orthorhombic Li₂AgAs (Cmcm) by HSE06 => theoretical energy gap 0.5 eV